| Crystal | Space group | System | Theory | Remark | Result |
|---|---|---|---|---|---|
| CaPtPdAl2 | P4/nmm, No. 129 | - | r²SCAN+SOC | - | DOS within ~0.4 eV of E_F 0.443 states/eV per atom |
| WRuB4 | P-6m2 | Hf substituting for W, 1 in 4 | DFT (PBEsol) | - | DOS within ~0.4 eV of E_F 0.328 states/eV per atom |
| Y8CuTe4Se3 | R-3m | Br substituting for Se, 1 in 6 | r2SCAN meta-GGA | - | DOS within ~0.4 eV of E_F 0.452 states/eV per atom |
| W3Pd13 | Amm2, No. 38 | - | r2SCAN meta-GGA | - | DOS within ~0.4 eV of E_F 0.723 states/eV per atom |
| corundum-type titanium(III) oxide | - | vanadium-on-Ti substitution, site fraction 1/16 | r2SCAN meta-GGA | - | DOS within ~0.4 eV of E_F 0.399 states/eV per atom; spin polarization near the Fermi level 2.09 %; total magnetic moment per cell 1.853 μ_B; largest local spin magnetic moment μ_spin 1.893 μ_B |
| MnCo2Sn | Fm-3m | Pt substituting for Sn, 1 in 8 | MS-B86bl | - | DOS within ~0.4 eV of E_F 0.478 states/eV per atom; spin polarization near the Fermi level 16.80 %; total magnetic moment per cell 45.37 μ_B; largest local spin magnetic moment μ_spin 3.405 μ_B |
| BaAg2InSe4 | I-42m, No. 121 | - | r²SCAN+SOC | doubtful: the average over energy may be far from the value at the Fermi level itself, and can even change the other way | DOS within ~0.4 eV of E_F 0.277 states/eV per atom |
| In2Ga5GeP2Sb6 | P1 | far pair | DFT (PBEsol) | - | DOS within ~0.4 eV of E_F 0.162 states/eV per atom; binding energy E_b of the defect pair (negative for attraction) -0.093 eV |
| Be17Hf2 | R-3m, No. 166 | - | WC | - | DOS within ~0.4 eV of E_F 0.153 states/eV per atom |
| Hf3AlN | Cmcm, No. 63 | Se-on-N substitution, site fraction 1/6 | HISS | - | DOS within ~0.4 eV of E_F 0.341 states/eV per atom |
| Ti4In2C | I4_1/amd, No. 141 | - | DFT-LDA | - | DOS within ~0.4 eV of E_F 0.798 states/eV per atom |
| NiAs-type titanium monoselenide | - | Ca-on-Ti substitution, site fraction 1/18 | r2SCAN meta-GGA | - | DOS within ~0.4 eV of E_F 0.745 states/eV per atom |